Q: What does LC-ωPBE-D3(BJ)/SMD//B3LYP-D4 give for the aqueous cleavage of the Si-H bond in Si(SiH$_{3}$)$_{2}$(OH)-H (Si cluster model) by HF with H$_{3}$O⁺ (with 3 extra water molecules treated explicitly, 1 mol L⁻¹ preassembled etchant, via an associative pathway) (remark: this method missed its lab check; the change with temperature is unreliable)?
A: The log10 of the pseudo-first-order Eyring rate constant per bond in s⁻¹ at 80 °C and 1 mol/L preassociated etchant is 1.0.

Task: estimate the r2SCAN result for cubic (B1) Al$_{0.67}$Sc$_{0.33}$N with 8.33% cation-site Hf and 8.33% anion-site C substitution (stress-free, Al$_{28}$Sc$_{16}$Hf$_{4}$C$_{4}$N$_{44}$ SQS supercell, one configuration) (remark: not checked against measurements).
Answer: a 4.288 Å

Task: estimate the BEEF-vdW on rev-vdW-DF2 geometries result for an ordered monolayer of the phosphonic acid C11H25O3P (R-PO(OH)2 → RPO3H* + ½ H2, R = undecyl) on bare (110) surface of RuAl (3.99 × 10¹⁴ molecules/cm², 1 per cell) (remark: this kind of calculation missed its lab check; r2SCAN+rVV10's magnetism here may be an artefact; such changes were mostly too negative).
Answer: work function change upon coating -0.97 eV

Task: estimate the optB88-vdW//rev-vdW-DF2 result for the reaction Ir(cod)Cp(g) + 67/4 O2(g) → Ir(s) + 12 CO2(g) + CO(g) + 17/2 H2O(g) (cod: 1,5-cyclooctadiene) (remark: this method missed its lab check, putting depositions too far uphill).
Answer: reaction energy without zero-point or thermal corrections -69.13 eV, thermodynamic driving force as ΔG of reaction at 200 °C, each gas at 1 bar -71.34 eV, thermodynamic driving force as ΔG of reaction at 300 °C, each gas at 1 bar -71.88 eV and thermodynamic driving force as ΔG of reaction at 400 °C, each gas at 1 bar -72.42 eV

Q: What does r2SCAN give for B$_{\mathrm{i}}$ migration in Mo$_{3}$Si (space group Pm$\bar{3}$n) (at the top of the highest barrier on the 3D diffusion pathway, 1 Si and 4 Mo neighboring B) (remark: rough, from a coarse k-mesh)?
A: The Ω$_{rel}$ is 10.6 Å3.

Task: estimate the r2SCAN result for CaO (space group Fm$\bar{3}$m) (under (110)[1$\bar{1}$0] shear, all other stress components relaxed) (remark: past the first instability in r2SCAN).
Answer: change in volume when sheared to 14% strain 3.1 %, change in volume when sheared to 17.5% strain 4.7 %, change in volume when sheared to 21% strain 6.5 %, change in volume when sheared to 24.5% strain 8.5 %, change in volume when sheared to 28% strain 10.7 % and change in volume when sheared to 31.5% strain 13.0 %

Q: What does r2SCAN give for a Zn atom (bonded to 4 O; 2.95 Å from the defect) at an O vacancy (charge +2; the missing O was bonded to 3 Ga; nearest metals Ga at 1.8 Å, Ga at 2.2 Å, Ga at 2.5 Å, Zn at 2.9 Å and Zn at 3.8 Å) in a-GaZnO (Ga:Zn = 1:1) (remark: not checked against measurements; a learned potential made the glass; includes a lasting rearrangement of the glass; without the cell's charged background, about 0.2 eV higher per unit of positive charge; with the core hole its sign may differ)?
A: The Zn 1s binding energy shift in the initial-state approximation, relative to the Zn mean in the pristine film is -0.12 eV and the Zn 1s BE shift (initial state only, same atom, defective minus pristine) is 0.06 eV.

Task: estimate the r2SCAN+rVV10 result for S-covered W(110) at a coverage of 10.6 S atoms/nm², starting from the clean surface (0.85 nm² supercell) (remark: this method missed its lab check on level shifts).
Answer: Φ 5.05 eV and work function change relative to the unmodified surface 0.11 eV

Q: What does r2SCAN-D4//ωB97X-D3(BJ) give for W(CH$_{3}$)$_{6}$ + AlH$_{3}$ → WH(CH$_{3}$)$_{5}$ + AlH$_{2}$(CH$_{3}$) (gas-phase ligand exchange) (remark: not checked against measurements)?
A: The ΔH$_{rxn}$ at 298 K is -51.1 kJ mol⁻¹.

Q: What does HSE06 give for Mn incorporated on the Ga sublattice next to an interstitial F atom in α-GaN (charge 0, spin 3/2, about Cs symmetry, nucleus: Ga with 4 N at 1.95 to 2.05 Å and 1 F at 2.04 Å, 3.15 Å from the atom with the most spin, mean of 2 alike) (remark: the isotropic part lacks core polarization)?
A: The principal value of A(⁶⁹Ga) closest to zero is 13.0 MHz, the middle principal value of A(⁶⁹Ga) by magnitude is 13.3 MHz and the ⁶⁹Ga principal hyperfine coupling constant (largest in magnitude) is 17.5 MHz.

Task: estimate the LAK result for the Ti_Al substitution in the TiN(001)/amorphous Al$_{2}$O$_{3}$/TiN(001) sandwich containing 5.2 extra O per nm² (in a-Al$_{2}$O$_{3}$, 9.4 Å from the outermost atomic plane of the electrode at interface 1, coordinated by 4 O, 8.6×10¹³ cm⁻²) (remark: one site in one model).
Answer: defect charge state q at the Fermi level of the electrode 1 e, electron transfer to the electrode from the defect (QTAIM/Bader), number of electrons 0.38 and Bader effective charge of the Ti atom (negative = electrons gained) 2.35 e

Task: estimate the rev-vdW-DF2 result for CO$_{2}$ adsorbed on Al/Cu-terminated η2-CuAl (001) (b < c < a axis convention).
Answer: change in zero-point energy upon adsorption 0 eV, net atoms-in-molecules (AIM) charge of the adsorbate -1.78 e, work function change upon adsorption at one adsorbate per 1.23 nm² 0.37 eV and highest-frequency harmonic mode of the adsorbate 1241 1/cm

Task: estimate the r2SCAN+rVV10 with HSE06 band edges result for S on Se's site in orthorhombic Sb2Se3 (space group Pnma) (on the 4c site with 3 Sb neighbours at a mean 2.76 Å) (remark: a charge may not be stable).
Answer: ε(2+/0) − E$_{v}$ 0.03 eV and E$_{c}$ − ε(2+/0) 1.39 eV

Task: estimate the LAK with a full core hole on r2SCAN geometries result for an O atom (of a hydroxyl; neighbours Ga at 1.99 Å (which has 5 O), Zn at 2.25 Å (4 O), In at 2.28 Å (6 O); H at 1.003 Å; 1.0 Å from the defect) at interstitial H (charge +1; as a hydroxyl; nearest metals Zn at 2.3 Å, In at 2.4 Å, Ga at 2.6 Å, In at 2.6 Å and Ga at 2.8 Å) in amorphous phase of In-Ga-Zn-O with 1:2:1 cation stoichiometry (1 eV broadening, energies calibrated against the measured ZnO peak) (remark: such values missed their lab check; a learned potential made the glass).
Answer: X-ray absorption onset E$_{onset}$ at the O K edge (0.25 Mb criterion) 533.39 eV, normalized first moment of the O K-edge XAS spectrum over 528–548 eV 539.49 eV, E$_{peak}$ (O K-edge XAS, peak 1 of 3) 537.5 eV, O K-edge NEXAFS peak energy (2nd peak out of 3) 539.3 eV and energy of the 3rd of 3 peaks in the O K-edge XAS spectrum 547.0 eV

Q: What does harmonic transition-state theory on rev-vdW-DF2 give for the surface reaction CH$_{3}$C(O)$_{2}$CHC(CH)O_ads → CH$_{3}$C(O)$_{2}$CHC(C)O_ads + H_ads on single-crystal Rh(100) (remark: this method missed its lab check on barriers)?
A: The lg(k$_{fwd}$/s⁻¹) at 200 °C is 7.2, the lg(k$_{fwd}$/s⁻¹) at 300 °C is 8.3, the lg(k$_{fwd}$/s⁻¹) at 400 °C is 9.1 and the 300 °C reverse rate constant per site at unit coverages, log10(k/s⁻¹) is 6.1.

Task: estimate the r2SCAN on HSE06 geometries result for B incorporated on the Si sublattice next to P incorporated on the Si sublattice in hafnon (HfO$_{4}$Si) (charge -1, spin 1/2, about C1 symmetry, nucleus: O with 1 P at 1.60 Å and 2 Hf at 2.21 to 2.28 Å, 1.6 Å from the atom with the most spin) (remark: this charge is never the stable one; in a test radical the isotropic part was over 25% off the all-electron value).
Answer: isotropic hyperfine parameter a for ¹⁷O -16.9 MHz and anisotropic ¹⁷O hyperfine coupling constant b (A∥ = a + 2b) -3.65 MHz

Q: What does transition-state theory with Eckart tunneling on ωB97M-V//ωB97X-D3(BJ) (ωB97X-V for some structures) give for WHBr$_{4}$ + BH$_{3}$ → WH$_{2}$Br$_{3}$ + BH$_{2}$Br (gas-phase ligand exchange) (remark: not checked against measurements; a far lower saddle may exist; overstated, as the saddle lies below the reactants; another path may be far faster; strong spin-orbit coupling is left out)?
A: The log10 per-collision reaction probability (HPL, 100 °C) is -0.5, the log10 per-collision reaction probability (HPL, 200 °C) is -1.3, the log10 per-collision reaction probability (HPL, 300 °C) is -1.9 and the log10 per-collision reaction probability (HPL, 400 °C) is -2.2.

Q: What does r2SCAN+rVV10 give for polar orthorhombic (Pca2_1) HfO$_{2}$, Sr on 3.12% of cation sites, compensating O vacancies on 1.56% of O sites, uncompensated O vacancies on 3.12% of O sites (unstressed, a single quasi-random Hf$_{31}$SrO$_{61}$ supercell, uniform P reversal in which polar and spacer layers trade places)?
A: The average relative displacement of anions and cations on polarization reversal is 0.523 Å and the path-averaged Z* per anion is -2.00 e.

Task: estimate the RPBE on r2SCAN geometries result for P_Ta substitutional defect in amorphous Ni$_{50}$Ta$_{50}$ (average over sites) (remark: not checked against measurements; a learned potential made the glass; only 2 sites gave a value; sites were chosen for an easy hop of the host's atom).
Answer: vacancy-mediated migration barrier into an adjacent Ta vacancy 0.79 eV

Task: estimate the r2SCAN with HSE06 band edges result for interstitial Cr in Ga7AlAs8 (space group F-43m) (an ordered alloy) (remark: a lower state may be missing; a further charge may be stable).
Answer: most positive stable charge 1 e and lowest stable charge state 0.00 e

Task: estimate the PBEsol result for Co (space group P6$_{3}$/mmc) (uniaxial tension along [0001] superimposed on a constant hydrostatic tensile stress of 2 GPa, other stress components relaxed, stress and strain relative to the hydrostatic state) (remark: past the first instability in PBEsol).
Answer: ε$_{trans}$ along [2$\bar{1}$$\bar{1}$0] at ε$_{axial}$ = +27.5% -3.2 %, ε$_{trans}$ along [2$\bar{1}$$\bar{1}$0] at ε$_{axial}$ = +30% -3.4 % and ε$_{trans}$ along [2$\bar{1}$$\bar{1}$0] at ε$_{axial}$ = +32.5% -3.5 %

Q: What does HSE06 give for Y incorporated on the Sn sublattice in rutile O$_{2}$Sn (space group P4$_{2}$/mnm) (charge 0, spin 1/2, about Cs symmetry, nucleus: Sn with 6 O at 2.06 to 2.08 Å, 4.74 Å from the atom with the most spin, mean of 2 alike) (remark: the isotropic part lacks core polarization)?
A: The smallest-magnitude principal value of the ¹¹⁹Sn hyperfine tensor is 17.3 MHz, the ¹¹⁹Sn hyperfine A-tensor eigenvalue with the second-largest absolute value is 20.1 MHz and the tin-119 hyperfine tensor eigenvalue with the largest absolute value is 20.2 MHz.

Task: estimate the HSE06-D3(BJ)//r2SCAN+rVV10 result for the reaction Ge (second layer) + Si (top layer) → Ge (top layer) + Si (second layer) (direct exchange between the top two layers; the two bonded atoms swap places directly, with no adatom or vacancy to help) on bare Si(001)-(2×1) surface, biaxial strain +3.0% (2.51 nm² supercell) (remark: not checked against measurements; a bare dimer is flat rather than buckled in some state; a higher saddle may lie on the way; a structure isn't fully relaxed; its electronic state is in doubt; on this stretched face a flat dimer may be lower; other bonds change too).
Answer: ΔE‡_rev, largest rise from a minimum to a saddle 2.10 eV

Q: What does r2SCAN on HSE06 geometries give for an Au substitutional next to an interstitial Mn atom in Si-I (charge 0, spin 2, about Cs symmetry, nucleus: Si with 4 Si at 2.32 to 2.36 Å, 4.83 Å from the atom with the most spin) (remark: sensitive to the k-mesh)?
A: The atomic spin population (Voronoi partitioning) is 0.045 electrons.